At the r2SCAN meta-GGA level, the rubidium potassium barium phosphide RbKBa2P2 [P-4m2] (1 + 1 superlattice) shows a volume of 38.2 Å³ per atom.